## HfPbSi2N4O2 in P1
LDA+U results
remark: doubtful
harmonic mean of the directional hole effective masses: 1.297 m_0

## La1 Li1 O8 V3 in P3, #143
PBE+U results
highest spin magnetic moment among all atomic sites: 1.030 μ_B